| Formula | Symmetry | Case | Theory | Remark | Mean electron effective mass [m_e] |
|---|---|---|---|---|---|
| SnPtSe$_4$ | #12 | 2D form, 2L | r²SCAN+rVV10 | - | 0.44 |
| Zr4Pt4SnGeSi2 | Pm | - | HSE06 | - | 0.89 |
| SrAgBiSe$_3$ | #11 | - | HLE17 | - | 0.32 |
| SnSi2Ge3 | C2/m | - | HSE06 | - | 0.07 |
| ordered Sn$_{0.5}$Ge$_{0.5}$Sb$_2$Te$_4$ | #12 | 2D form, 1 ML | r²SCAN+rVV10 | - | 0.10 |
| AgGaP$_2$S$_6$ | #5 | 2D form, 2L | r2SCAN | - | 0.43 |
| ScSbSe$_2$Te | #8 | - | r²SCAN+D3(BJ) | - | 0.51 |
| Sr$_2$MgBi$_2$ | #36 | - | r²SCAN+SOC | - | 0.07 |
| ordered Cs$_{0.5}$K$_{0.5}$AlTe$_2$ | #5 | - | r2SCAN | - | 0.75 |
| Pb$_5$S$_2$I$_6$ | #12 | 2D form, 1 ML | HSE12s | - | 0.40 |
| Li$_4$SrBi$_2$ | #166 | - | HSE06 | - | 0.32 |
| SrYAgSe3 | P21/m | - | r2SCAN | - | 0.45 |
| Ge$_2$TiSiO$_8$ | #47 | - | SCAN+rVV10 | - | 0.93 |
| Re2SSeTe2 | P-1 | - | LDA | - | 1.25 |
| LiPoO$_2$Br | #11 | - | PBEsol | - | 1.02 |
| Sr2LaTaO6 | C2/m | - | LDA | - | 0.75 |
| ordered Mg$_{0.4}$Cd$_{0.6}$S$_{0.6}$Te$_{0.4}$ | #160 | - | r²SCAN+D3(BJ) | - | 0.19 |
| CaZrSiGeO7 | P1 | - | TASK | doubtful | 3.48 |
| RbKSrCr2O8 | R3m | - | SOGGA | - | 2.68 |
| Cs2KInF4 | Cm | - | TASK | - | 1.25 |
| CaPbGeO$_4$ | #43 | - | HSE06 | doubtful | 1.34 |
| Pb$_4$SnS$_5$ | #12 | - | r2SCAN | doubtful | 0.15 |
| NaLi$_2$LaP$_2$ | #164 | - | r2SCAN | - | 0.49 |
| ordered In$_{0.4}$Al$_{0.6}$P$_{0.8}$Sb$_{0.2}$ | #160 | - | sX-LDA | - | 0.13 |
| ordered Sr$_3$As$_{0.5}$P$_{0.5}$Sb | #25 | - | PBEsol | - | 0.42 |
| La$_3$GaAl$_4$O$_{12}$ | #8 | - | rMS-RPBEl | - | 0.55 |
| NaHClBr | Cm | - | TASK | - | 0.87 |
| Li3AcBi2 | P-3m1 | - | r2SCAN | - | 0.29 |
| BiSbSeTe2 | Cm | sheet, 1 layer | HSE06+D3(BJ) | - | 0.11 |
| W2Mo3S10 | Cm | - | rVV10 | doubtful | 0.71 |
| SrCuO$_6$I | #149 | - | HSE06 | - | 2.20 |
| Ba$_2$SiSe$_5$ | #8 | - | MVS | - | 1.21 |